DFT results

| Compound | Case | Theory | Remark | Result |
|---|---|---|---|---|
| amorphous InZnO_x (In/Zn = 1/3) | Zn atom (bonded to 4 O at 1.94 to 2.02 Å), defect-free, melt-quenched sample 3 | LAK on r2SCAN geometries | such values missed their lab check; a learned potential made the glass | quadrupole coupling C_Q of ⁶⁷Zn 16.5 MHz |
| amorphous In-Ga-Zn-O (In:Ga:Zn = 3:1:2) | Zn atom (bonded to 5 O; to 6 O without the defect; 2.53 Å from the defect) at an O vacancy holding one H (charge +1; as H on metal; the missing O was bonded to 1 In and 3 Zn; nearest metals Zn at 2.0 Å, In at 2.1 Å, Zn at 2.4 Å, Zn at 2.5 Å and Zn at 3.4 Å) | LAK on r2SCAN geometries | such values missed their lab check; a learned potential made the glass | quadrupole coupling C_Q of ⁶⁷Zn 27.6 MHz |
| amorphous In-Ga-Zn-O (In:Ga:Zn = 1:3:6) | Zn atom (bonded to 4 O; 3.68 Å from the defect) at interstitial H (charge +1; as a hydroxyl; nearest metals Zn at 2.4 Å, Ga at 2.5 Å, Zn at 2.6 Å, Zn at 2.8 Å and Zn at 2.9 Å) | r2SCAN meta-GGA | such values missed their lab check; a learned potential made the glass; the sign means little, as η is near 1 | quadrupole coupling C_Q of ⁶⁷Zn 24.1 MHz; field-gradient asymmetry η 0.93 |
| amorphous GaZnO_x (Ga/Zn = 1/5) | Zn atom (bonded to 4 O; 3.98 Å from the defect) at an O vacancy (charge +2; the missing O was bonded to 4 Zn; nearest metals Zn at 2.3 Å, Zn at 2.7 Å, Zn at 2.8 Å, Zn at 3.4 Å and Zn at 3.7 Å) | HSE06 on r2SCAN geometries | such values missed their lab check; a learned potential made the glass | quadrupole coupling C_Q of ⁶⁷Zn 29.1 MHz |
| amorphous Ga-Zn oxide (Ga:Zn = 1:1) | Zn atom (bonded to 4 O at 1.92 to 2.25 Å), defect-free, quenched sample 2 | HSE06 on r2SCAN geometries | such values missed their lab check; a learned potential made the glass | quadrupole coupling C_Q of ⁶⁷Zn 30.0 MHz |
| amorphous Ga-Zn oxide (Ga:Zn = 5:1) | Zn atom (bonded to 4 O; 2.64 Å from the defect) at interstitial H (charge +1; as a hydroxyl; nearest metals Ga at 2.5 Å, Ga at 2.5 Å, Zn at 2.6 Å, Zn at 2.9 Å and Ga at 3.1 Å) | LAK on r2SCAN geometries | such values missed their lab check; a learned potential made the glass | quadrupole coupling C_Q of ⁶⁷Zn -17.4 MHz |
| amorphous In-Ga-Zn-O (In:Ga:Zn = 2:1:3) | Zn atom (bonded to 4 O; 3.58 Å from the defect) at interstitial H (charge +1; as a hydroxyl; nearest metals Ga at 2.4 Å, In at 2.6 Å, In at 2.7 Å, In at 2.8 Å and In at 3.1 Å) | HSE06 on r2SCAN geometries | such values missed their lab check; a learned potential made the glass | quadrupole coupling C_Q of ⁶⁷Zn -33.2 MHz |
| InGaZnO4 quenched into the amorphous state at 3 K ps⁻¹ | Zn atom (bonded to 4 O; 2.47 Å from the defect) at interstitial H (charge -1; as a hydroxyl; nearest metals Ga at 2.4 Å, Zn at 2.5 Å, Ga at 2.5 Å, Zn at 2.7 Å and Zn at 2.8 Å) | HSE06 on r2SCAN geometries | such values missed their lab check; a learned potential made the glass; it may ionize in a larger cell; metals trap two of the electrons, and in HSE06 such forms are almost never as stable as charge +1; includes a lasting rearrangement of the glass | quadrupole coupling C_Q of ⁶⁷Zn 24.8 MHz |